melt-quenched amorphous InGaZnO4 (quench rate 270 K/ps), O atom (bonded to 3 In and 1 Zn; 3.90 Å from the defect) at an O vacancy holding two H (charge 0; as two H on metals; the missing O was bonded to 1 In, 1 Ga and 2 Zn; nearest metals Ga at 1.8 Å, Zn at 2.0 Å, In at 2.2 Å, Zn at 2.3 Å and In at 3.6 Å)
functional: DFT (r2SCAN)
remark: such values missed their lab check; a learned potential made the glass
¹⁷O quadrupolar coupling constant C_Q: 2.40 MHz
quadrupole asymmetry parameter η: 0.69

amorphous multicomponent oxide with In, Ga and Zn cations in a mole ratio of 2:2:1, O atom (bonded to 2 In and 1 Ga at 1.80 to 2.12 Å) (the lower in coupling of 2 such), melt-quench model no. 2, without defects
functional: DFT (r2SCAN)
remark: such values missed their lab check; a learned potential made the glass
¹⁷O quadrupolar coupling constant C_Q: -3.72 MHz
quadrupole asymmetry parameter η: 0.72

amorphous multicomponent oxide with In, Ga and Zn cations in a mole ratio of 2:1:2, O atom (bonded to 1 In, 1 Ga and 2 Zn; to 1 In, 1 Ga and 1 Zn without the defect; 3.69 Å from the defect) at interstitial H (charge -1; as a hydroxyl; nearest metals Ga at 2.3 Å, In at 2.4 Å, In at 2.6 Å, Zn at 2.7 Å and In at 2.9 Å)
functional: HSE06 on r2SCAN geometries
remark: such values missed their lab check; a learned potential made the glass; metals trap two of the electrons, and in HSE06 such forms are almost never as stable as charge +1
¹⁷O quadrupolar coupling constant C_Q: 2.56 MHz

amorphous In-Ga mixed oxide with a molar In-to-Ga ratio of 1:5, O atom (bonded to 2 In and 1 Ga; 3.16 Å from the defect) at an O vacancy (charge +2; the missing O was bonded to 2 In and 2 Ga; nearest metals Ga at 2.0 Å, In at 2.4 Å, In at 3.0 Å, Ga at 3.1 Å and In at 3.3 Å)
functional: DFT (r2SCAN)
remark: such values missed their lab check; a learned potential made the glass; includes a lasting rearrangement of the glass
¹⁷O quadrupolar coupling constant C_Q: 4.75 MHz
quadrupole asymmetry parameter η: 0.81

amorphous multicomponent oxide with In, Ga and Zn cations in a mole ratio of 1:1:4, O atom (bonded to 4 Zn; 3.76 Å from the defect) at interstitial H (charge +1; as a hydroxyl; nearest metals Zn at 2.5 Å, Zn at 2.5 Å, Zn at 2.6 Å, Zn at 2.7 Å and Ga at 3.2 Å)
functional: DFT (r2SCAN)
remark: such values missed their lab check; a learned potential made the glass
¹⁷O quadrupolar coupling constant C_Q: 2.04 MHz
quadrupole asymmetry parameter η: 0.15